monoclinic zirconium oxide, pair made of Nb substituting for Zr and Cl substituting for O, charge +1, spin 1/2, on the O site with 3 Zr at a mean 2.09 Å, about C1 symmetry, nucleus: Nb with 6 O at 2.03 to 2.20 Å and 1 Cl at 2.37 Å, part of the defect and with the most spin / HSE06 hybrid DFT (remark: transition-metal guests' couplings missed their lab check; much of the isotropic part may be the PAW potential's error; the PAW potential put a test molecule's isotropic part far off; the orbital term is left out, and may be large) / isotropic ⁹³Nb hyperfine coupling a: -249 MHz
monoclinic hafnium dioxide, pair made of Nb substituting for Hf and Mg substituting for Hf, charge 0, spin 1/2, about C1 symmetry, nucleus: Nb with 7 O at 1.84 to 2.31 Å, part of the defect, 4.24 Å from the atom with the most spin / DD-PBE0 on HSE06 geometries (remark: transition-metal guests' couplings missed their lab check; this charge is never the stable one) / isotropic ⁹³Nb hyperfine coupling a: 0.22 MHz / axial ⁹³Nb hyperfine coupling b (A∥ = a + 2b): 0.14 MHz